Y₂Ni₆Al₃Tl (No. 12); r²SCAN; ΔH_f -0.45 eV atom⁻¹
ordered In₀.₇₅Al₀.₂₅As₀.₂₅Sb₀.₇₅ (No. 156), Sn at the Al position, substitution level 1/4; HSE06; substitution energy 0.73 eV
Ag₂CuSbS₄ (No. 121), I at the S position, substitution level 1/16; r²SCAN; cell length a 5.466 Å; length of lattice vector c 12.25 Å; mean distance between the dopant and its 4 nearest neighbours 2.915 Å; relative change in volume per atom 2.188 %
RbTiSe₂, slab model of the (001) surface, thickness t ≈ 8 Å (ordered-cell indices), S substitution at the outermost Se sites; HSE06; maximum site-projected spin moment 0.769 μB
SrAg₂Te₂(101̄1) surface (No. 164), d_slab = 10.6 Å; HSE06; conduction band minimum below the vacuum level 2.83 eV
TiIrRhIn (I-4m2), Mg substituting for In, 1 in 8; r2SCAN+SOC; substitution energy -0.22 eV
CaAl₂Te₄(100) surface (No. 125), d_slab = 12.0 Å; GAM; conduction band minimum below the vacuum level 3.96 eV
NaAl₁₁N₁₂ (No. 1), small pair separation; r²SCAN (remark: doubtful: the cell, or its vacuum, may be too small for this result); pair binding energy (negative = bound) -0.496 eV
MgRh2Ni (I-4m2); HSE06; density of states N(E) averaged over approximately E_F ± 0.2 eV 0.504 states/eV per atom; mean Fermi speed 3.295 10⁵ m/s
TaRhNiCu (No. 119); rMS-RPBEl (remark: doubtful: it includes the strain energy of another functional's geometry); ΔH_f -0.36 eV atom⁻¹
Ti5CrRh4 (P4/mmm), (110) surface, 4.2 Å film; r²SCAN; electron work function 4.11 eV
Mg₂ZrIr₃(010) surface (No. 65), d_slab = 13.4 Å; GGA-PBEsol; electron work function 4.50 eV
Heusler ScPd₂Ga(110) surface, d_slab = 20.0 Å; r2SCAN-L (remark: doubtful: it includes the strain energy of another functional's geometry); surface energy γ 1.16 J/m²
WTe₂ (No. 187), two-dimensional (2D) nanosheet, 2 ML; rev-vdW-DF2; conduction band minimum below the vacuum level 3.77 eV
Ti₂PtSi₂ (No. 127); r²SCAN; ΔH_f -0.95 eV atom⁻¹
Ge₃Si₂C (No. 119); HISS; density of states N(E) averaged over approximately E_F ± 0.4 eV 0.008 states/eV per atom
Y₂HfAs₃ (No. 12); GGA-PBEsol; density of states N(E) averaged over approximately E_F ± 0.4 eV 0.282 states/eV per atom
BaPdAg₂Ga₄(101̄0) surface (No. 166), d_slab = 5.1 Å; MACE-MPA-0 (machine-learned potential); surface energy γ 0.63 J/m²
Al₄BN₄P (No. 8); PET-OMat-S (machine-learned potential) (remark: doubtful: the cell and its end members may not have kept one structure); B₅N₄P–Al₅N₄P mixing energy (Imm2 endmembers as reference) 177.1 meV/atom
Co₂FeNi (No. 25); r²SCAN (remark: doubtful: this method may have relaxed the cell to another structure than the given one); density of states N(E) averaged over approximately E_F ± 0.4 eV 0.811 states/eV per atom; spin polarization around the Fermi energy -67.91 %; maximum site-projected spin moment 2.996 μB
Na₂UF₆ (No. 150), neutral antisite U on the Na sublattice, 27-atom supercell; GGA-PBEsol; mean radial displacement of the defect's first coordination shell (positive outward) -0.075 Å; maximum host-atom displacement 0.321 Å
HfAuN (No. 59); GGA-PBEsol (remark: without LO-TO splitting); maximum zone-center phonon frequency (no LO-TO splitting) 670 cm-1
Sr₂Cu₃Al₆(101̄0) surface (No. 189), d_slab = 20.1 Å; r2SCAN+D3(BJ)-ATM (remark: doubtful); density of states N(E) averaged over approximately E_F ± 0.2 eV 0.319 states/eV per atom
V₂WSi₆(001) surface (No. 21), d_slab = 6.4 Å; GGA-PBEsol; theoretical band gap 0.00 eV
ordered VW₀.₅Mo₀.₅S₄ (No. 187), neutral antisite Mo on the vanadium sublattice, 36-atom supercell, referenced to the pure elements; HSE06+D3(BJ) (remark: doubtful: it includes the strain energy of another functional's geometry); formation energy 0.71 eV
La₃Rh₂Pt₇ (No. 12); r²SCAN; cell length a 9.422 Å; lattice parameter b 5.440 Å; length of lattice vector c 9.452 Å
CrSCl (No. 59); sX-LDA; theoretical largest E_g near the Fermi energy 1.296 eV; theoretical electronic gap between occupied and empty levels 1.296 eV; maximum site-projected spin moment 3.418 μB
TiCu2Ge (P4/mmm), neutral B interstitial, 32-atom cell, from the pure elements; HSE06 (remark: doubtful: it includes the strain energy of another functional's geometry); formation energy 0.86 eV
B₂PSb(112̄0) surface (No. 160), d_slab = 3.5 Å; PET-OMat-S (machine-learned potential); surface energy γ 0.80 J/m²
CoRuCu₁₀ (No. 8); GGA-PBEsol; CoCu₅–RuCu₅ mixing energy (Amm2 endmembers as reference) 10.42 meV/atom; Voigt-Reuss-Hill Poisson ratio ν_VRH 0.347; polycrystalline P-wave velocity 5.243 km s⁻¹; v_t (polycrystal) 2.539 km s⁻¹; Debye temperature Θ_D from the average sound velocity 376.5 K
ordered In₀.₅Ga₀.₂₅Al₀.₂₅As (No. 6), P at the As position (next to 1 Ga and 3 In), substitution level 1/16; r²SCAN; substitution energy -0.09 eV
ordered In₀.₅Ga₀.₃₇₅Al₀.₁₂₅Sb (No. 8); r²SCAN; cell length a 29.47 Å; lattice parameter b 4.494 Å; length of lattice vector c 7.783 Å